Task: estimate the DFT (r2SCAN) result for a neutral gallium-on-iron antisite defect in Fe₃GaSn₂ (P6/mmm, hexagonal) (36-atom cell, chemical potentials of the pure elements).
Answer: formation energy 1.09 eV

Q: What does DFT (r2SCAN) give for CoNiW₂ (C2/m, monoclinic) (remark: doubtful: it includes the strain energy of another functional's geometry)?
A: The formation energy is 0.41 eV per atom.

Q: What does DFT-PBEsol give for Pd₅SiY (P4/mmm, tetragonal)?
A: The density of states within about 0.4 eV of the Fermi level is 0.175 states/eV per atom.

Task: estimate the DFT-PBEsol result for SrAu6Si (R-3m) (remark: without LO-TO splitting).
Answer: highest zone-center phonon 348 cm⁻¹

Q: What does vdW-DF2 give for Au₂Ca₆Cu₁₀Ga₉Mg₃ (C2, monoclinic) (intermediate defect pair) (remark: doubtful: it includes the strain energy of another functional's geometry)?
A: The interaction energy of the pair (negative for attraction) is 0.035 eV.

Task: estimate the DFT (r2SCAN) result for the (100) surface plane of BiCa₂OSbSr₂ (I4mm, tetragonal) (11.9 Å slab).
Answer: surface energy 0.98 J/m²

Q: What does DFT-PBEsol give for Cu₂F₂H₃KO₈P₂ (C2/m, monoclinic)?
A: The largest spin moment on one atom is 0.671 μB.

Task: estimate the DFT-PBEsol result for AgSe₂Y (P2/m, monoclinic).
Answer: mean electronic relative permittivity 8.639 and long-wavelength refractive index (mean over directions) 2.939

Task: estimate the WC result for the (100) surface plane of Bi₂Ca₂SSr₂ (I4/mmm, tetragonal) (7.8 Å slab) (remark: doubtful: it includes the strain energy of another functional's geometry).
Answer: surface energy 0.76 J/m²

Task: estimate the DFT-PBEsol result for a neutral Rh vacancy in Rh2Pt (I4/mmm) (27-atom cell, Pt-rich).
Answer: formation energy 1.68 eV

Q: What does DFT (r2SCAN) give for Sn₂Zn (Fm3̄m, cubic)?
A: The lattice constant a is 6.685 Å.

Task: estimate the DFT (r2SCAN) result for Co₃Ti (R3̄m, rhombohedral) (remark: doubtful).
Answer: magnetic moment 0.75 μB per atom